First-principles data

SrMnSb$_2$ in P4/nmm, (101) facet, 8.1 Å film by HSEsol (remark: not the ground state) => total magnetic moment per atom 0.89 μ_B/atom
Fe$_2$O$_3$ (ferric oxide) in R-3c, (0001) facet, 6.6 Å film by WC => total magnetic moment per atom 0.93 μ_B/atom
CrTi2Te4 in C2/m, (110) surface, 10.8 Å film by TASK => total magnetic moment per atom 0.86 μ_B/atom
Sr$_2$RhCuO$_6$, (100)-oriented slab, about 10 Å thick, with N for the outermost O by DFT-PBEsol => total magnetic moment per atom 0.28 μ_B/atom
RhCo$_2$Ni in P4mm, (110) facet, 3.6 Å film by DFT-PBEsol => total magnetic moment per atom 1.36 μ_B/atom
EuHg$_3$ in P6$_3$/mmc, (0001) facet, 5.0 Å film by MGGAC (remark: not the ground state; doubtful) => total magnetic moment per atom 1.86 μ_B/atom
NbMoAl$_6$ in C2/m by DFT (LDA) => total magnetic moment per atom 0.03 μ_B/atom
CrSeBr (chromium selenide bromide) in P3m1, two-dimensional crystal, 1 layer by r2SCAN+rVV10 => total magnetic moment per atom 1.00 μ_B/atom